Calculated properties

RPBE on r2SCAN+rVV10 geometries gives a single Pt atom on unsupported pristine single-layer graphene at 6% equibiaxial tensile strain (remark: not checked against measurements) a barrier to pass through the sheet from where it lands of 5.12 eV.